{"compound": "CuIn2PS2", "space_group": "I-4m2", "method": "r2SCAN", "bulk elastic modulus [GPa]": 71}
{"compound": "K2Sr14Ge3Te9", "space_group": "P1", "method": "r2SCAN+rVV10", "bulk elastic modulus [GPa]": 32}
{"compound": "magnesium thorium nitride (Mg4ThN4)", "space_group": "I4/m", "method": "r2SCAN", "bulk elastic modulus [GPa]": 139}
{"compound": "calcium iridium nitride (Ca2IrN)", "space_group": "Cmcm", "method": "LDA", "bulk elastic modulus [GPa]": 80}
{"compound": "CrTi2N3", "space_group": "C2/m", "method": "r2SCAN", "bulk elastic modulus [GPa]": 281}
{"compound": "titanium niobium silicide (TiNbSi4)", "space_group": "F222", "method": "r2SCAN+rVV10", "bulk elastic modulus [GPa]": 167}
{"compound": "lutetium magnesium oxide (Lu2Mg3O6)", "space_group": "C2/c", "method": "r2SCAN", "bulk elastic modulus [GPa]": 124}
{"compound": "potassium scandium antimonide (KSc2Sb2)", "space_group": "I4/mmm", "method": "r2SCAN+rVV10", "bulk elastic modulus [GPa]": 21}
{"compound": "scandium manganese germanide (ScMn6Ge6)", "space_group": "P6/mmm", "method": "r2SCAN", "bulk elastic modulus [GPa]": 139}
{"compound": "antiperovskite Ni3InN", "method": "r2SCAN+rVV10", "bulk elastic modulus [GPa]": 210}
{"compound": "lanthanum gallium nitride (La3GaN)", "space_group": "Pm-3m", "method": "r2SCAN", "bulk elastic modulus [GPa]": 70}
{"compound": "TiB2O5", "space_group": "P2_1/c", "method": "r2SCAN", "bulk elastic modulus [GPa]": 204}
{"compound": "CsIn4As3Se2", "space_group": "P42/mmc", "method": "r2SCAN+rVV10", "bulk elastic modulus [GPa]": 42}
{"compound": "ScSbS3", "space_group": "Pnma", "method": "r2SCAN", "bulk elastic modulus [GPa]": 30}
{"compound": "cesium actinium sulfide (CsAcS2)", "space_group": "P6_3/mmc", "method": "r2SCAN", "bulk elastic modulus [GPa]": 36}
{"compound": "SbP4", "space_group": "C2/m", "method": "r2SCAN+rVV10", "bulk elastic modulus [GPa]": 35}
{"compound": "Rb2ZnBeFeTe4", "space_group": "I222", "method": "r2SCAN+rVV10", "bulk elastic modulus [GPa]": 24}
{"compound": "Ta-Nb-Hg compound Ta2NbHg", "space_group": "P4/nmm", "method": "r2SCAN", "bulk elastic modulus [GPa]": 147}
{"compound": "Ni-Tl-Pb-Bi compound Ni4TlPb4Bi8", "space_group": "P2_1", "method": "r2SCAN", "bulk elastic modulus [GPa]": 23}
{"compound": "technetium germanide (Tc3Ge5)", "space_group": "Pnna", "method": "r2SCAN", "bulk elastic modulus [GPa]": 185}
{"compound": "MnSe2O7", "space_group": "C2/c", "method": "r2SCAN+U+rVV10", "bulk elastic modulus [GPa]": 27}
{"compound": "Pt-Cu-Ag compound Pt3CuAg2", "space_group": "P-3m1", "method": "r2SCAN+rVV10", "bulk elastic modulus [GPa]": 203}
{"compound": "ThB2C", "space_group": "R-3m", "method": "r2SCAN", "bulk elastic modulus [GPa]": 185}
{"compound": "lithium tantalum niobium oxide (Li2TaNbO6)", "space_group": "R3", "method": "r2SCAN", "bulk elastic modulus [GPa]": 125}